Simulation summary

Formula	Space group	Functional	Formation energy [eV/atom]	experimental value
LiPd₂O₄	Imma	DFT-r2SCAN	-0.88	-
Mn₂Pd₃Al	P2/m	DFT-r2SCAN	-0.66	-
Rb₃Sb₂OCl₁₀	I4/mmm	r2SCAN+rVV10	-1.56	-
MgPd4Au	Cmmm	DFT-r2SCAN	-0.37	-
Zr3CoAs2	Pnma	DFT-r2SCAN	-0.97	-
Sc₃Au₄Zn₂Ga₂	P-3m1	DFT-r2SCAN	-0.63	-
CaMn₃Sn₄O₁₂	Im-3	r2SCAN+U	-2.08	-
Zr₄NiPt	I422	DFT-r2SCAN	-0.57	-
CaRh2Al9	P6/mmm	DFT-r2SCAN	-0.54	-
RbBaNbSe₄	P2₁/m	r2SCAN+rVV10	-1.52	-
Na₅Cd₃F₁₂	P-62m	DFT-r2SCAN	-2.56	-
Mn6Rh5Au	Immm	DFT-r2SCAN	-0.42	-
Mg14GaAl	Amm2	DFT-r2SCAN	0.00	-
MgNiRh	Imma	DFT-r2SCAN	-0.25	-
ZnAs₂	I4₁22	DFT-r2SCAN	-0.14	ZnAs2 (P21/c): formation enthalpy -10 kcal/mol (298 K)
LaRhP	P2₁3	DFT-r2SCAN	-1.39	-
IrAuSb4	P21/c	DFT-r2SCAN	-0.26	-
ScHfAu₆	C2/m	DFT-r2SCAN	-0.55	-
LiCe₂GaS₅	Cmc2₁	DFT-r2SCAN	-1.84	-
Lu₂O₂(CO₃)	Cmcm	DFT-r2SCAN	-3.00	-
Mg₄Pt₃Au	P4/mmm	DFT-r2SCAN	-0.83	-
Cs2Po	Fm-3m	r2SCAN+rVV10	-1.11	-
C10H11Cl4CuN3	P-1	r2SCAN+rVV10	-0.24	-
C₁₄H₁₈F₂N₆O₆	P-1	r2SCAN+rVV10	-0.49	-